According to HSE06, antimony replacing silicon in γ-pentaniobium trisilicide (1/12 substitution) has an electronic density of states near the Fermi level (within about 0.4 eV) of 0.414 states/eV per atom.
According to rSCAN, a neutral ruthenium interstitial in RuCaB [P4/nmm] (pure-element reservoirs, 24-atom supercell) (remark: doubtful: it includes the strain energy of another functional's geometry) has an E_f of 1.14 eV.
According to PBEsol, MgNi6Ge6 [P6/mmm] has a heat of formation of -0.33 eV/atom.
At the LDA level, a neutral titanium antisite on the tin site (site 2 of 3) in NbSn₃TiS₁₀ [P3m1] (periodic cell with 45 atoms) shows an electronic density of states near the Fermi level (within about 0.4 eV) of 0.260 states/eV per atom.
At the PBEsol level, a substitutional rhenium dopant (11-fold site) in titanium (Ti) [P6/mmm] (1/36 substitution) shows an electronic density of states near the Fermi level (within about 0.4 eV) of 1.226 states/eV per atom.
According to HSE06, the (110) surface of In6P2As3Sb [P2/m] (3.4 Å film) has a theoretical minimum direct energy gap of 0.491 eV.
At the HSE06 level, hafnium replacing yttrium in PtScY [P31m] (1/9 substitution) shows an electronic density of states near the Fermi level (within about 0.4 eV) of 0.687 states/eV per atom.
At the GW (G0W0 from r2SCAN) level, gamma-indium monoselenide [R3m] shows a theoretical band-gap energy of 1.38 eV. In experiments on InSe (R3m), the band gap is 1.25 eV (γ, single crystal, 298 K, PL peak energy, exfoliated multilayer flake about 20 nm thick, photoluminescence).
According to PBEsol, PdPt₃CaB [P6/mmm] has an electronic density of states near the Fermi level (within about 0.4 eV) of 0.440 states/eV per atom.
At the SOGGA11 level, a neutral gold vacancy (next to 8 Au and 4 Zn) in Zn₄Ag₄Au₅ [P1̄] (pure-element reservoirs, 26-atom supercell) (remark: doubtful: it includes the strain energy of another functional's geometry) shows an E_f of 0.31 eV.
At the LAK level, a neutral hydrogen vacancy in a sheet of LiH₂N (periodic cell with 48 atoms) (remark: doubtful) shows a theoretical largest E_g near the Fermi energy of 1.760 eV.
At the HISS level, IrFe₂ [C2/m] shows an electronic density of states near the Fermi level (within about 0.2 eV) of 0.277 states/eV per atom, an electron spin polarization in an energy window around E_F of -21.18 % and a largest local magnetic moment (spin contribution) of 3.338 Bohr magnetons.